Simulation summary

With DFT (r2SCAN), we obtain for PbThTe₃ (space group #70) a volume of 40.9 Å³/atom.
Calculations on SiTe2 (space group I-42d) with hybrid DFT (HSE06) yield a volume of 34.6 Å³/atom.